{"formula": "Si3GeN4SeO", "sg": "No. 1", "case": "+1.5% biaxial strain in the (100) plane", "xc": "r²SCAN", "distance from selenium to the furthest atom in its first coordination sphere [Å]": 2.290, "(100) out-of-plane strain [%]": -0.517}
{"formula": "RhZr", "sg": "Pm-3m", "case": "on the lattice of CuZr", "xc": "r2SCAN+rVV10", "density of states N(E) averaged over approximately E_F ± 0.2 eV [states/eV per atom]": 0.894, "average v_F [10⁵ m/s]": 5.817}
{"formula": "ordered Sn0.6Ge0.3Si0.1", "sg": "No. 160", "case": "+1.6% biaxial strain in the (0001) plane", "xc": "PBE+SOC", "density of states N(E) averaged over approximately E_F ± 0.2 eV [states/eV per atom]": 0.120}
{"formula": "Zr2GeO6", "sg": "No. 71", "xc": "GGA-PBEsol", "remark": "doubtful", "hole effective mass m_h* harmonically averaged over directions [m₀]": 1.062}
{"formula": "ordered Sn0.5Si0.5O2", "sg": "No. 216", "xc": "RPBE", "m_e* [m₀]": 0.48}
{"formula": "ordered W0.5Mo0.5Te2", "case": "two-dimensional (2D) nanosheet", "xc": "GGA-PBE", "length of lattice vector a [Å]": 3.478, "lattice constant b [Å]": 6.331, "mean nearest-neighbour (NN) spacing [Å]": 2.749, "thickness between the outermost atoms [Å]": 4.153}
{"formula": "Ti3Pt3Ge2Si", "sg": "I-4m2", "xc": "HSE03", "calculated energy gap [eV]": 1.46}
{"formula": "CoVO4", "sg": "No. 65", "xc": "GGA-PBE", "density of states N(E) averaged over approximately E_F ± 0.2 eV [states/eV per atom]": 0.491}
{"formula": "TaNbO5", "sg": "No. 6", "xc": "GW (G0W0@PBE)", "calculated minimum vertical band gap [eV]": 3.672}
{"formula": "NbN", "sg": "P63mc", "xc": "SevenNet-l3i5 (machine-learned potential)", "energy relative to the P63/mmc phase [meV per atom]": 337.8}
{"formula": "NaAgBr2", "sg": "No. 123", "xc": "BLYP", "calculated minimum vertical band gap [eV]": 2.445}
{"formula": "SnPd3", "sg": "No. 221", "case": "on the lattice of CoPd3", "xc": "GGA-PBEsol", "mean nearest-neighbour (NN) spacing [Å]": 2.686, "mean bond length between the Sn site and its 12 nearest neighbours [Å]": 2.686}